DFT results

Calculations on Nb single atom on defective free-standing 1H-WS<sub>2</sub> monolayer with one missing W atom (where the atom settles on the sheet) with r2SCAN+rVV10 (remark: this method missed its lab check) yield a normal distance to the central plane of the 2D layer of 0.00 Å.
With r2SCAN+rVV10, we obtain for one Y atom on a free-standing pristine WS<sub>2</sub> monolayer with the trigonal prismatic 1H structure (at the highest point of the minimum-energy path through the sheet) a normal distance to the central plane of the 2D layer of 0.00 Å, a Bader charge of Y of 1.52 e, a Hirshfeld-partitioned spin magnetization on Y of 0.14 μ_B, a total spin moment of the cell of 1 μ_B, a nearest-neighbour Y–W distance of 2.46 Å and a nearest-neighbour Y–S distance of 2.47 Å.
Calculations on one Pt atom on free-standing graphene with a single C vacancy (at the transition state for passing through) with r2SCAN+rVV10 yield a normal distance to the central plane of the 2D layer of 0.30 Å, a Bader charge of Pt of 0.36 e, a Hirshfeld-partitioned spin magnetization on Pt of 0.00 μ_B, a total spin moment of the cell of 0 μ_B, a nearest-neighbour Pt–C distance of 1.81 Å and an energy cost of deforming the sheet of 2.77 eV.
With r2SCAN+rVV10, we obtain for single Co atom on freestanding pristine monolayer 1T-TiS<sub>2</sub> (at the highest point of the minimum-energy path through the sheet) a normal distance to the central plane of the 2D layer of 0.26 Å, a Bader charge of Co of 0.23 e, a Hirshfeld-partitioned spin magnetization on Co of 1.18 μ_B, a total spin moment of the cell of 1 μ_B, a nearest-neighbour Co–S distance of 2.08 Å and a nearest-neighbour Co–Ti distance of 2.23 Å.
With r2SCAN+rVV10, we obtain for Ag single atom on defective free-standing 1H-MoS<sub>2</sub> monolayer with one missing Mo atom (where the atom settles on the sheet) (remark: this method missed its lab check) a normal distance to the central plane of the 2D layer of 0.32 Å.
Calculations on one Mg atom on free-standing graphene with a divacancy whose 4 rim atoms are alternately substituted by N and O (where the atom settles on the sheet) with r2SCAN+rVV10 (remark: this method missed its lab check) yield a normal distance to the central plane of the 2D layer of 0.11 Å.
Calculations on single Pd atom on free-standing ML 1H-MoSe<sub>2</sub> with one empty Se column (where the atom settles on the sheet) with r2SCAN+rVV10 (remark: this method missed its lab check) yield a normal distance to the central plane of the 2D layer of 2.05 Å.
With r2SCAN+rVV10, we obtain for single Li atom on freestanding pristine monolayer 1T-TiS<sub>2</sub> (at the highest point of the minimum-energy path through the sheet) a normal distance to the central plane of the 2D layer of 0.00 Å, a Bader charge of Li of 0.85 e, a Hirshfeld-partitioned spin magnetization on Li of 0.00 μ_B, a total spin moment of the cell of 1 μ_B, a nearest-neighbour Li–S distance of 2.29 Å and a nearest-neighbour Li–Ti distance of 2.38 Å.